DFT results

crystal; space group; theory; average electron effective mass (G0W0) [mₑ]
CaV2O6; I4/mmm; G₀W₀@r2SCAN, with spin-orbit coupling where it matters, averaged at 300 K, over all directions; 0.78